Simulation summary

Calculations on the reaction MoCl5 → MoCl4* + Cl* at a full inhibitor layer of 3-hexyne (bound by hexyne → C6H9* + ½ H2; 3.3 per nm²) on clean (110) facet of Mo (supercell area 1.54 nm², p_gas = 10 Pa) with transition-state theory on rev-vdW-DF2//r2SCAN+rVV10 (remark: not checked against measurements; a product has no bond to the surface, and might desorb; each molecule is taken to wait as the bound ion; from a constrained structure, not a true saddle; the top may be a constrained point on the way into the layer; with estimated vibrations) yield a log10 of the reverse rate constant in s⁻¹ (400 °C) of 5.6.
With DFT-HSE06, we obtain for N_{i} in alpha-quartz silica (space group P3_221, no. 154) (charge 0, spin 1/2, about C1 symmetry, nucleus: O with 1 N at 1.31 Å, part of the defect and with the most spin) a principal ¹⁷O hyperfine value (smallest in size) of 54.4 MHz, a principal ¹⁷O hyperfine value (middle in size) of 57.4 MHz, a principal ¹⁷O hyperfine value (largest in size) of -243 MHz and a core-polarization part of the isotropic ¹⁷O hyperfine coupling of 82.6 MHz.
Calculations on Mn substituting for Cu at the (211) twin boundary in θ-CuAl2 (substituting for Cu 0.5 Å from the boundary plane, one solute atom per 0.74 nm²) with DFT-r2SCAN (remark: not checked against measurements) yield a segregation energy from a substitutional site in bulk CuAl2 (negative if bound) of 0.06 eV.
With transition-state theory on ωB97M(2)//PBE0-D3(BJ), we obtain for the gas-phase reaction AlCl2(NEtMe) → AlCl2(NHMe) + C2H4 (remark: not checked against measurements) a log10 of the high-pressure rate constant in s⁻¹ (200 °C) of -22.0, a log10 of the high-pressure rate constant in s⁻¹ (300 °C) of -15.8 and a log10 of the high-pressure rate constant in s⁻¹ (400 °C) of -11.5.
Calculations on an O vacancy in amorphous In-Zn oxide (In:Zn = 1:1) (mean over samples) with HISS + transition-state theory with r2SCAN prefactors (remark: a learned potential made the glass; not checked against measurements) yield an activation energy of the defect's diffusivity (charge +2, 100 to 400 °C) of 1.36 eV.
With PBEsol on r2SCAN geometries, we obtain for Li dissolved in tungsten disilicide (WSi2) (space group I4/mmm, no. 139) (element-rich limits at μi = μi(pure element) or where a vacancy formation energy reaches zero, other compounds neglected) (remark: the same calculation in r2SCAN missed its lab check; may not be converged with the cell's size; this route is in doubt) an equilibrium activation energy of diffusion by Si vacancies, from its most stable site (W-rich) of 2.50 eV and an equilibrium activation energy of diffusion by Si vacancies, from its most stable site (Si-rich) of 3.27 eV.
Calculations on the reaction Ni(CO)4* → Ni(CO)3* + CO* on Ni/Si-terminated NiSi(111) precovered with 2.6 Si per nm² (1.16 nm² cell) with harmonic transition-state theory on rev-vdW-DF2 (remark: this method missed its lab check on clean surfaces' barriers; only an estimate, as no saddle converged; may be too fast, as any rise to the separated fragments isn't counted) yield a log10 of the forward rate constant in s⁻¹ (200 °C) of 4.5, a log10 of the forward rate constant in s⁻¹ (300 °C) of 5.8, a log10 of the forward rate constant in s⁻¹ (400 °C) of 6.7 and a log10 of the reaction probability per collision from the gas (300 °C) of -7.2.
Calculations on a single gas-phase pair of neutral C and Hg atoms (lowest electronic state found, relative to the separated-atom limit) with scalar-relativistic r2SCAN (remark: not checked against measurements) yield an interaction energy (0.5 Å apart) of 771.9 eV, an interaction energy (0.6 Å apart) of 434.4 eV, an interaction energy (0.7 Å apart) of 249.0 eV, an interaction energy (0.8 Å apart) of 146.4 eV, an interaction energy (0.9 Å apart) of 88.42 eV and an interaction energy (1 Å apart) of 54.42 eV.
With PBEsol (partly with r2SCAN force constants) + T-matrix and Boltzmann transport, we obtain for Te_{Sb} in gallium antimonide (GaSb) (charge +1, defect conc. 1E20 cm-3, w/o free-carrier scattering) (remark: the same calculation in r2SCAN missed its lab check on dopants that give free carriers; the defect's scattering is probably a little low; the host's gap nearly or wholly closes in this functional) a lattice thermal conductivity at 200 K of 41.5 W/(m K), a lattice thermal conductivity at 400 K of 18.9 W/(m K) and a lattice thermal conductivity at 600 K of 11.3 W/(m K).
With r2SCAN+rVV10, we obtain for a wurtzite Al0.67Sc0.33N(0001) film sandwiched between Ta-terminated TaN(111) electrodes under short-circuit conditions (monodomain ordered-alloy ferroelectric (zigzag minority-cation chains) 8 cation layers thick, B1 TaN constrained to its in-plane lattice, abrupt interfaces) (remark: not checked against measurements; the electrode is strained by up to 5.4%; a band edge is near the Fermi level in r2SCAN+rVV10, so carriers may spill into the film) an out-of-plane zero-field polarization of the structure in the film's middle (counted from the layered hexagonal structure) of 101.2 μC/cm² and an electric displacement field in the film's middle of 99.0 μC/cm².
With r2SCAN + T-matrix and Boltzmann transport, we obtain for H_{O} in sapphire (alumina) (+1 charge state, excluding phonon scattering by free carriers, isotropic average) (remark: this method missed its lab check on dopants that give free carriers; the defect's scattering is probably a little low) a lattice thermal conductivity at 300 K (1e17 defects/cm³) of 39.5 W/(m K), a lattice thermal conductivity at 300 K (1e18 defects/cm³) of 39.5 W/(m K), a lattice thermal conductivity at 300 K (1e19 defects/cm³) of 39.1 W/(m K), a lattice thermal conductivity at 300 K (1e20 defects/cm³) of 35.9 W/(m K) and a lattice thermal conductivity at 300 K (1e21 defects/cm³) of 24.1 W/(m K).
Calculations on bis(ethylcyclopentadienyl)ruthenium adsorbed on chlorinated (-111) surface of monoclinic HfO2 with terminal and bridging Cl coverages of 2.3 and 6.9 nm⁻², respectively (1.31 nm² supercell) with optB88-vdW//r2SCAN+rVV10 (remark: not checked against measurements; includes the strain of a crowded layer) yield a molecular adsorption energy (negative if bound) of -0.88 eV.
Calculations on O on N's site at the I1 stacking fault on (0001) in GaN (space group P63mc) (charge +1) with DFT-r2SCAN (remark: not checked against measurements) yield a segregation energy (on the site nearest the fault plane, negative if bound, from the side of the polar fault on which the guest's energy is lower) of 0.080 eV and a segregation energy (on the lowest site near the fault, negative if bound, from the side of the polar fault on which the guest's energy is lower) of 0.000 eV.
With HSE06 on r2SCAN geometries, we obtain for an O atom (neighbours In at 2.15 Å (which has 5 O), In at 2.17 Å (5 O), In at 2.25 Å (5 O), In at 2.37 Å (6 O); 3.68 Å from the defect) at an O vacancy holding one H (charge -1; as H on metal; the missing O was bonded to 3 In; nearest metals In at 2.1 Å, In at 2.4 Å, In at 2.5 Å, In at 3.2 Å and In at 3.6 Å) in amorphous In2O3 (remark: such values missed their lab check; a learned potential made the glass; it may ionize in a larger cell; metals trap two of the electrons, and in HSE06 such forms are almost never as stable as charge +1; includes a lasting rearrangement of the glass) a quadrupole coupling C_Q of ¹⁷O of 3.40 MHz and a field-gradient asymmetry η of 0.70.
Calculations on the gas-phase reaction Bi(NEt2)3 → Bi(NEt2)2 + NEt2 with ωB97M(2)//PBE0-D3(BJ) (remark: not checked against measurements) yield a bond dissociation enthalpy at 298 K of 194.2 kJ/mol.
Calculations on SiClF2(ads) → SiClF(ads) + F(ads) on Si-terminated Mo5Si3(110) with harmonic transition-state theory on rev-vdW-DF2 (remark: this method missed its lab check on barriers) yield a log10 of the forward rate constant in s⁻¹ (200 °C) of 6.7, a log10 of the forward rate constant in s⁻¹ (300 °C) of 7.8, a log10 of the forward rate constant in s⁻¹ (400 °C) of 8.5 and a log10 of the backward rate constant in s⁻¹ (300 °C, per site at unit coverages) of 8.4.
Calculations on defect complex of an oxygen vacancy and an added hydrogen atom near the a-Al2O3/a-InGaZnO4 heterointerface (depth in a-InGaZnO4 = 1.6 Å, relative to interface 2) with HISS (remark: one site in one model; the glass itself may hold the carrier; the passivant doesn't stay bonded at the defect; includes a wider rearrangement of the stack; an unsure charge correction; its depth differs with its charge; the same calculation in HSE06 missed its lab check) yield a transition level above valence band of amorphous InGaZnO4 (+3/+1) of 3.22 eV.
Calculations on wurtzite ZnO co-doped with Li (8.33% of cation sites) and In (8.33% of cation sites) (zero stress, single Zn40Li4In4O48 SQS, lowest-energy unconstrained switching path found, 48 f.u. reversed) with HSE06 on r2SCAN+rVV10 geometries (remark: not checked against measurements) yield a switching barrier of 42.1 meV per formula unit.
With r2SCAN+rVV10+SOC, we obtain for Ta_Mo–H_ad complex in free-standing monolayer 2H-MoTe2 (remark: the same atoms are lower as another defect; such values missed their lab check) a transition level above valence band (0/-1) of 1.29 eV, a transition level below conduction band (0/-1) of -0.25 eV and a transition level relative to the vacuum level (0/-1) of -3.66 eV.
Calculations on the Σ15 (5-12)[11-2] symmetric tilt grain boundary in rock-salt TiN with DFT-r2SCAN yield a radius of the largest interstitial hole, to the nearest nucleus of 2.52 Å.
Calculations on an isolated pair of neutral Ga and Bi atoms (lowest electronic state found, spin-unrestricted) with scalar-relativistic PBE0 (remark: unlike r2SCAN's) yield a net number of unpaired spins (0.4 Å apart) of 2, a net number of unpaired spins (0.45 Å apart) of 2 and a net number of unpaired spins (0.5 Å apart) of 2.
Calculations on non-polar orthorhombic Hf0.5Zr0.5O2 (space group Pbcn) with substitutional molybdenum at 12.5% of cation sites and charge-compensating vacancies at 6.25% of cation sites (0 GPa, Zr14Hf12Mo4O64 quasirandom supercell, single configuration) with DFT-PBEsol (remark: not checked against measurements) yield a calculated band gap (counting any defect levels) of 2.0 eV.
With PBEsol on HSE06 geometries, we obtain for O on C's site next to O on C's site in 4H-SiC (space group P63mc) (4H polytype, charge +1, spin 1/2, on the hexagonal site of C and the hexagonal site of C, about C1 symmetry, nucleus: Si with 3 C at 1.86 to 1.93 Å and 1 Si at 2.36 Å, 3.25 Å from the atom with the most spin) (remark: this charge is never the stable one; the isotropic part lacks core polarization) an isotropic ²⁹Si hyperfine coupling a of 14.5 MHz and an axial ²⁹Si hyperfine coupling b (A∥ = a + 2b) of 1.73 MHz.
Calculations on monoclinic (P21/c) HfO2 where Gd and Sc occupy 6.25% and 6.25% of the cation sites and compensating vacancies occupy 3.12% of the O sites (0 GPa, Hf28Gd2Sc2O62 quasirandom supercell, single configuration) with r2SCAN+rVV10 yield a mean Bader charge of Gd of 2.21 e, a mean Bader charge of Hf of 2.72 e, a mean Bader charge of Sc of 2.11 e and a mean Bader charge of O of -1.37 e.